DFT results

Zr2CoSi2 [C2/m] | PET-OMat-S (machine-learned potential) (remark: without LO-TO splitting) | highest-frequency Γ mode without LO–TO splitting 407 1/cm
La2InGe [P4/mmm] | DFT-PBEsol | density of states within about 0.2 eV of the Fermi energy 0.721 states/eV per atom | Hill shear modulus 29.81 GPa | VRH Young's modulus 76.91 GPa | elastic stiffness c11 99.19 GPa | elastic stiffness c12 49.74 GPa | elastic stiffness c13 42.46 GPa
In2Ga3AsP4 [R3m] | PET-OMat-S+D3(BJ) (machine-learned potential) | formation enthalpy -0.26 eV/atom
Ba2AuCu [R3m], +2.4% uniaxial strain along [1-100], other dimensions held | TM | density of states within about 0.2 eV of the Fermi energy 0.707 states/eV per atom | mean Fermi speed 3.385 10⁵ m/s